Calculated properties

Compound  Space group  Case  Functional  Result
Pb4SnSe5  I4/mmm  (110) surface, 12.1 Å film  DFT-PBEsol  EA 3.67 eV
orthorhombic TiNiSi  Pnma  (010) surface, 5.4 Å film  DFT (LDA)  work function φ 4.64 eV